Formula  Case  Method  Remark  Result
Ge(111):Br with one Br per top Ge  etch step (*Ge)3GeBr + H2O(g) → (*Ge)3Ge(OH) + HBr(g) (H2O replacing Br), 1.25 nm² cell  ωB97M-V//r2SCAN+rVV10 with a CCSD(T) cluster correction  not checked against measurements  adsorption energy before reaction (negative if bound) -0.13 eV; reaction energy (from the separated reactants to the separated products) 0.73 eV; reaction energy (from the separated reactants to the adsorbed products, before desorption) 0.43 eV; desorption energy of the gaseous product 0.30 eV
hydroxylated monoclinic HfO$_{2}$($\bar{1}$11), with 2.3 terminal OH and 2.3 bridging OH per nm²  reaction O-H* + SnCl4 → O-SnCl3* + HCl (first ligand exchange), 1.31 nm² cell  HSE06-D3(BJ)//r2SCAN+rVV10  not checked against measurements  adsorption energy before reaction (negative if bound) -2.17 eV; reaction energy (from the separated reactants to the separated products) -0.96 eV; reaction energy (from the separated reactants to the separated products, at the best site found) -1.10 eV; reaction energy (from the separated reactants to the adsorbed products, before desorption) -1.62 eV; desorption energy of the gaseous product 0.66 eV
(0001) surface of β-Si$_{3}$N$_{4}$ covered with NH$_{2}$ (6.0 nm⁻²) and NH (6.0 nm⁻²)  reaction N-SiH2(NHtBu)* + H → N-SiH2* + tBuNH2 (ligand's removal by a hydrogen atom; following N-H* + SiH2(NHtBu)2 → N-SiH2(NHtBu)* + tBuNH2; the grafted Si is bonded to one NH of the surface), 1.50 nm² cell  RPBE//r2SCAN+rVV10  not checked against measurements; no other adsorption site was searched  adsorption energy before reaction (negative if bound) 0.11 eV
clean (001) surface of anatase TiO$_{2}$  etch step CCl4(g) → CCl3 (near the surface, with no covalent bond to it) + Cl (on 1 Ti), with the surface's Ti-O and Ti-O parted, where the CCl3 is held as a cation (CCl4 breaking its C-Cl bond), 1.28 nm² cell  r2SCAN+rVV10  not checked against measurements; the surface is metastable, as it has a lower form  adsorption energy before reaction (negative if bound) -0.61 eV; reaction energy (from the separated reactants to the product) -0.03 eV
α-cristobalite SiO$_{2}$(101) surface with 4.9 single silanol groups/nm²  reaction Ge-O-H* + InMe3 → Ge-O-InMe2* + CH4 (next cycle's ligand exchange; following O-H* + GeCl4 → O-GeCl3* + HCl and then O-GeCl3* + H2O → O-GeCl2(OH)* + HCl and then O-GeCl2(OH)* + H2O → O-GeCl(OH)2* + HCl and then O-GeCl(OH)2* + H2O → O-Ge(OH)3* + HCl; the grafted Ge is bonded to one O of the surface), 1.63 nm² cell  HSE06-D3(BJ)//r2SCAN+rVV10 with a ωB97M-V cluster correction  not checked against measurements  adsorption energy before reaction (negative if bound) -0.94 eV; reaction energy (from the separated reactants to the separated products) -1.59 eV; reaction energy (from the separated reactants to the adsorbed products, before desorption) -1.74 eV; desorption energy of the gaseous product 0.15 eV
Si(110), with one H on each top Si atom  etch step (*Si)(*SiH)2Si• + COF2(g) → (*Si)(*SiH)2SiF + COF(g) (the dangling bond taking F from COF2), 1.25 nm² cell  HSE06-D3(BJ)//r2SCAN+rVV10 with a CCSD(T) cluster correction  not checked against measurements  adsorption energy before reaction (negative if bound) -0.17 eV; reaction energy (from the separated reactants to the separated products) -0.57 eV; reaction energy (from the separated reactants to the adsorbed products, before desorption) -0.73 eV; desorption energy of the gaseous product 0.16 eV
hydroxylated MgO(111), with 13.1 bridging OH per nm²  reaction O-Mg(C5H5)* + O3 → O-Mg(C5H5O3)* (oxidant's insertion; following O-H* + MgCp2 → O-Mg(C5H5)* + CpH; the grafted Mg is bonded to one O and two OH of the surface), 0.91 nm² cell  rev-vdW-DF2//r2SCAN+rVV10  not checked against measurements; an electron probably moves on adsorption; its electronic state is in doubt; the surface has already gained unpaired spins  adsorption energy before reaction (negative if bound) -0.72 eV
β-ZrF4(100) with one added ZrF4 unit  ligand transfer F* + SiCl4 → Cl* + SiFCl3, which hands Cl to the added Zr atom (originally bonded to 6 F; already with 2 Cl in place of as many F), 1.54 nm² cell  HSE06-D3(BJ)//r2SCAN+rVV10  not checked against measurements  adsorption energy before reaction (negative if bound) -0.59 eV; reaction energy (from the separated reactants to the adsorbed products, before desorption) -0.14 eV; reaction energy (from the separated reactants to the separated products, in the surface's lowest form found) -0.30 eV
bare InAs(110)  etch step CHF3(g) → CHF2 (on 1 As) + F (on 1 In) (CHF3 breaking its C-F bond), 1.57 nm² cell  rev-vdW-DF2//r2SCAN+rVV10  not checked against measurements  adsorption energy before reaction (negative if bound) -0.23 eV; reaction energy (from the separated reactants to the product) -0.44 eV
bare wz-ZnO(10$\bar{1}$0) slab  etch step Cl2(g) → Cl (on 1 O and 1 Zn) + Cl (on 2 Zn), with the surface's Zn-O formed, and Zn-O parted (Cl2 breaking its Cl-Cl bond), 1.34 nm² cell  RPBE//r2SCAN+rVV10  not checked against measurements  adsorption energy before reaction (negative if bound) -0.27 eV; reaction energy (from the separated reactants to the product) -0.58 eV
uncovered In$_{0.5}$Ga$_{0.5}$As (110) crystal face  etch step COF2(g) → COF (on 1 As) + F (on 1 In) (COF2 breaking its C-F bond), 1.46 nm² cell  HSE06-D3(BJ)//r2SCAN+rVV10  not checked against measurements; the adsorbed state is a chemically bound adduct; the alloy is an ordered stand-in; the path starts from an adduct  adsorption energy before reaction (negative if bound) -0.36 eV
LaF3(0001)  ligand transfer F* + TiCl4 → Cl* + TiFCl3, which hands Cl to a top La atom (originally bonded to 9 F; already with 2 Cl in place of as many F), 1.33 nm² cell  rev-vdW-DF2//r2SCAN+rVV10  not checked against measurements  adsorption energy before reaction (negative if bound) -0.95 eV
4H-SiC(0001), with one H on each top Si atom  etch step (*C)3Si• + CF4(g) → (*C)3SiF + CF3(g) (the dangling bond taking F from CF4), 0.98 nm² cell  RPBE//r2SCAN+rVV10  not checked against measurements; on the hexagonally stacked one of this polytype's two terraces  adsorption energy before reaction (negative if bound) 0.02 eV; reaction energy (from the separated reactants to the separated products) -0.95 eV; reaction energy (from the separated reactants to the adsorbed products, before desorption) -0.86 eV; desorption energy of the gaseous product -0.10 eV
GaN(10$\bar{1}$0) with Ga-NH$_{2}$ and N-H surface groups, one on each top Ga and N atom  reaction N-H* + Ga(NMe2)3 → N-Ga(NMe2)2* + HNMe2 (first ligand exchange), 0.99 nm² cell  rev-vdW-DF2//r2SCAN+rVV10  not checked against measurements  adsorption energy before reaction (negative if bound) -1.07 eV; reaction energy (from the separated reactants to the separated products) 0.58 eV; reaction energy (from the separated reactants to the separated products, at the best site found) -0.99 eV; reaction energy (from the separated reactants to the adsorbed products, before desorption) -0.58 eV; desorption energy of the gaseous product 1.15 eV
bare monoclinic ZrO$_{2}$($\bar{1}$11)  reaction Ti(NMe2)4 → Ti(NMe2)3* + NMe2* (dissociative adsorption), 1.33 nm² cell  HSE06-D3(BJ)//r2SCAN+rVV10  not checked against measurements  adsorption energy before reaction (negative if bound) -3.23 eV; reaction energy (from the separated reactants to the product) -2.53 eV; reaction energy (from the separated reactants to the product, at the best site found) -3.91 eV
non-crystalline AlOF  ligand transfer F* + CCl4 → Cl* + CFCl3, which hands Cl to a top Al atom (originally bonded to 4 F and 2 O), 1.39 nm² cell  RPBE//r2SCAN+rVV10  not checked against measurements; one site of one small amorphous model; the starting site has a lower form  adsorption energy before reaction (negative if bound) 0.31 eV; reaction energy (from the separated reactants to the separated products) 0.21 eV; reaction energy (from the separated reactants to the adsorbed products, before desorption) 1.68 eV
OH-covered bixbyite In$_{2}$O$_{3}$(111), bridging OH site density 3.4 per nm²  reaction O-H* + InEt2(hmds) → O-InEt2* + SiMe3(NHSiMe3) (first ligand exchange; hmds = bis(trimethylsilyl)amido), 1.78 nm² cell  RPBE//r2SCAN+rVV10  not checked against measurements  adsorption energy before reaction (negative if bound) 0.35 eV; reaction energy (from the separated reactants to the separated products) -0.07 eV; reaction energy (from the separated reactants to the separated products, at the best site found) -0.80 eV; reaction energy (from the separated reactants to the adsorbed products, before desorption) 0.23 eV; desorption energy of the gaseous product -0.30 eV
clean cation-polar (A) GaAs(111)-2×2 surface  reaction Zn(CH3)2(g) → ZnCH3* + CH3* (dissociative adsorption; ZnCH3 goes to the As atom and CH3 to the Ga atom) at two bonded surface atoms (bare Ga and bare As), 1.66 nm² cell  ωB97M-V//r2SCAN+rVV10  not checked against measurements  adsorption energy before reaction (negative if bound) -0.52 eV; reaction energy (from the separated reactants to the product) -1.59 eV
Cl-covered Si$_{0.5}$Ge$_{0.5}$(100) surface (2×1, 1 Cl on each dimer atom)  etch step (*Si)SiCl3 + HCl(g) → *SiH + SiCl4(g) (HCl breaking the last Si-Si back bond; once the site has reacted with 2 HCl), at the Si that starts bonded to Cl at 2.04, Cl at 2.04, Cl at 2.04 and Si at 2.38 Å, whose 2.38 Å bond breaks, 1.22 nm² cell  RPBE//r2SCAN+rVV10  not checked against measurements; includes the strain of a crowded layer; one random arrangement of the alloy  adsorption energy before reaction (negative if bound) 0.06 eV
clean α-Al$_{2}$O$_{3}$(0001) surface  etch step CH3Cl(g) → CH3 (on 1 O) + Cl (on 1 Al), with the surface's O-Al and O-Al formed (CH3Cl breaking its C-Cl bond), 1.37 nm² cell  ωB97M-V//r2SCAN+rVV10  not checked against measurements  adsorption energy before reaction (negative if bound) -0.93 eV; reaction energy (from the separated reactants to the product) -1.87 eV
(100)-oriented HfF$_{4}$ surface  ligand transfer F* + Zn(C2H5)2 → C2H5* + ZnF(C2H5), which hands C2H5 to a top Hf atom (originally bonded to 6 F), 1.52 nm² cell  RPBE//r2SCAN+rVV10  not checked against measurements  adsorption energy before reaction (negative if bound) 0.45 eV; reaction energy (from the separated reactants to the separated products) 1.37 eV; reaction energy (from the separated reactants to the adsorbed products, before desorption) 0.54 eV; desorption energy of the gaseous product 0.84 eV
bare monoclinic WO3(001)  ligand transfer O* + SO2Cl2 → O-SO2Cl* + Cl*, which hands Cl to a top W atom (originally bonded to 5 O), 1.08 nm² cell  rev-vdW-DF2//r2SCAN+rVV10  not checked against measurements  adsorption energy before reaction (negative if bound) -0.61 eV; reaction energy (from the separated reactants to the product) -0.77 eV
(110) surface of GaP, otherwise clean  reaction AsH3(g) + CH3* → AsH2* + CH4(g) (exchange with a surface group; the molecule's H atom bonds to the surface group's C atom, and the rest of the molecule stays on the surface) at a surface Ga atom, a neighbouring P bears H, 1.25 nm² cell  r2SCAN+rVV10  not checked against measurements  adsorption energy before reaction (negative if bound) -0.81 eV; reaction energy (from the separated reactants to the separated products) -0.90 eV; reaction energy (from the separated reactants to the adsorbed products, before desorption) -1.14 eV; desorption energy of the gaseous product 0.25 eV
non-crystalline Si$_{2}$N$_{2}$O with functional groups at areal densities of 1.7 nm⁻² (NH$_{2}$), 3.4 nm⁻² (OH) and 3.4 nm⁻² (NH)  etch step (*N)(*O)2SiF + HCl(g) → (*O)2SiClF···*NH (HCl adding across the Si-N back bond), at the Si that starts bonded to F at 1.59, O at 1.62, O at 1.62 and N at 1.70 Å, 1.18 nm² cell  RPBE//r2SCAN+rVV10  not checked against measurements; a proton is already shared or passed in the adsorbed state; one patch of a glass that a learned potential made; one site of one small amorphous model; the surface is metastable, as it has a lower form  adsorption energy before reaction (negative if bound) -0.32 eV